| Formula | Space group | Case | Functional | Principal ¹³C hyperfine value (smallest in size) [MHz] | Principal ¹³C hyperfine value (middle in size) [MHz] | Principal ¹³C hyperfine value (largest in size) [MHz] | Core-polarization part of the isotropic ¹³C hyperfine coupling [MHz] |
|---|---|---|---|---|---|---|---|
| 4H-silicon carbide | P6_3mc | Sc substituting for Si next to vanadium substituting for Si, 4H polytype, charge +1, spin 1/2, on the quasi-cubic site of Si and the quasi-cubic site of Si, about C1 symmetry, nucleus: C with 4 Si at 1.88 to 1.90 Å, 2.81 Å from the atom with the most spin, the lower in isotropic coupling's size of 2 such | HSE06 hybrid DFT | 7.18 | 7.35 | 29.8 | -8.05 |
| carbon | Fd-3m | substitutional Co, charge 0, spin 1/2, about C2v symmetry, nucleus: C with 4 C at 1.52 to 1.56 Å, 2.48 Å from the atom with the most spin, mean of 4 alike | HSE06 hybrid DFT | -6.72 | -8.14 | -8.75 | 0.92 |